DFT results

With r²SCAN+rVV10, we obtain for the band of the O-H stretch of hydrogen-bonded OH bonded to Si (the 3rd highest in wavenumber of 4 such; one mode per cell) at the reacting site before the step Si-O-H* + HfCl4 → Si-O-HfCl3* + HCl (earlier: SiCl4 binds at O-H and loses Cl as HCl, then H2O replaces the grafted group's Cl with OH, releasing HCl (three times)) on (101)-oriented alpha-cristobalite SiO₂ with 4.9 Q3 Si-OH surface sites per nm² (1.6 nm² cell) a ⟨d⟩ of the stretching bonds of 0.978 angstrom, a Cartesian spring constant between the bonded atoms along the internuclear axis of 41.7 eV/Å² and a H···O hydrogen bond distance of 1.86 angstrom.
Calculations on a K-on-In substitution in zinc indium gallium oxide (ZnInGaO₄) [R3m, rhombohedral] (ordered model, charge -2) with HSE06 hybrid DFT (remark: its small supercell probably lowers the symmetry) yield a K-O bond length (3 nearest O atoms) of 2.48 angstrom, a radial force constant kr between K and each of its 3 nearest O neighbours of 2.9 eV/Å², a d(K–O) for the 4th–6th nearest O atoms of 2.50 angstrom and a K–O stretching force constant for the 4th to 6th nearest O atoms of 2.5 eV/Å².
Calculations on HF₂⁻-mediated Si–N bond scission in the SiBN model cluster SiF₃-NHBH₂ in water (3 further explicit waters, etchant at 1 mol/L, associative path) with PBE0-D3(BJ)/SMD//B3LYP-D4 (remark: this method missed its lab check) yield a G_rel of the reactant complex (RC) at 25 °C, with the infinitely separated reactants set to zero of 23.2 kJ mol⁻¹, a ΔG for forming the first intermediate, an adduct, from the separate reactants at 25 °C of -15.9 kJ mol⁻¹, a free energy of intermediate 2 (an adduct) with respect to the isolated reactants at 25 °C of 35.0 kJ mol⁻¹ and a ΔG of the product complex vs. separated reactants (25 °C) of -81.7 kJ mol⁻¹.
Calculations on Re(0001) with adsorbed PH₃ and no other surface species or termination layer (coverage 0.95 per nm², intact) with rev-vdW-DF2 (remark: at best metastable, as a reacted form is lower in r2SCAN+rVV10) yield a d_min(P_ads-Re_surf) of 2.41 angstrom.
With PBEsol ΔSCF on r²SCAN+rVV10 geometries, we obtain for a Cl atom (bonded to N of the surface) of reacted Cl2 (split into Cl (on N) and Cl (on Ga)) on clean (101̄0) surface of GaN (coverage 1.01 per nm²) (remark: not checked against measurements; other products may be lower; less sure, as electrons probably drifted into a level that the hole pulls down) a ΔBE(Cl 2p3/2) vs. Cl bonded to Cl in Cl₂(g) of -2.80 eV.
Calculations on the vapor-phase conversion of AlF₃ and In(CH₃)₃ into Al(CH₃)F₂ and In(CH₃)₂F by exchange of ligands with PBE0-D3(BJ)//ωB97X-D3(BJ) (remark: not checked against measurements) yield a ΔrH(298 K) of 39.2 kJ mol⁻¹.
With GGA-PBEsol, we obtain for the band of the rock of NH2 bonded to Si (2 modes per cell) at the reacting site after the step N-H* + HfCl4 → N-HfCl3* + HCl on NH₂/H-terminated Si(100)-(2×1) (one of each per dimer, all NH₂ on the same side of the dimer row) (1.2 nm² cell) (remark: not checked against measurements; the product may have lower forms; rough, from few k-points) an absolute IR intensity A per cell (E ∥ surface, both directions summed) of 71 km/mol.
Calculations on the aqueous half-reaction [WO3F(OH)]²⁻ + H2O + H⁺ + e⁻ ⇌ [WOF(OH)4]²⁻ with r²SCAN-D4/SMD//B3LYP-D4 with no outer waters (remark: the same calculation in ωB97M-V/SMD missed its lab check; the method's mean absolute error on like measurements is 0.26 V) yield a standard reduction potential on the SHE scale of -1.03 V.
Calculations on Y on La's site next to Y on La's site in hexagonal La2O3 [P-3m1] (charge -1, spin 1/2, about C1 symmetry, nucleus: Y with 7 O at 2.22 to 2.95 Å, part of the defect, 5.26 Å from the atom with the most spin) with HSE06 hybrid DFT (remark: the defect's images may have set the spin's place; the isotropic part lacks core polarization) yield a ⁸⁹Y isotropic hyperfine coupling constant of 1.95 MHz and a ⁸⁹Y uniaxial hyperfine constant (A∥ − a_iso)/2 of -0.59 MHz.
Calculations on a Pd-on-Ga substitution in CuAu-I ordered As₂GaIn (In and Ga in alternate (001) planes (the real alloy is mostly random), charge +1, atom: In with 4 As at 2.63 to 2.67 Å, 4.0 Å from the defect) with r²SCAN ΔSCF (remark: such values missed their lab check, which had only other elements; one k-point can split like atoms by about 0.3 eV) yield an In 3d BE shift due to initial-state effects, relative to the perfect lattice of 0.18 eV.
With harmonic transition-state theory on rev-vdW-DF2, we obtain for the elementary step SiH₃Cl* → SiH₃* + Cl* on the Si termination of tetragonal WSi₂(112) at 12.9 nm⁻² O precoverage (1.24 nm² cell) (remark: this method missed its lab check on clean surfaces' barriers; the surface itself rearranges; it may split as it lands; may include a further rebuilding of the surface) a decadic logarithm of the forward rate coefficient in s⁻¹ at 200 °C of -5.3, a decadic logarithm of the forward rate coefficient in s⁻¹ at 300 °C of -2.3 and a decadic logarithm of the forward rate coefficient in s⁻¹ at 400 °C of -0.2.
Calculations on an Y-on-Ti substitution in anatase (O₂Ti) (net spin 2 μB at charge +1 and 1 μB at charge 0) with DD-r²SCAN (remark: the same atoms are lower as another defect; the host itself traps this carrier about as well) yield a (+1/0) donor level above the valence band of 1.10 eV and a (+1/0) donor level below the conduction band of 2.87 eV.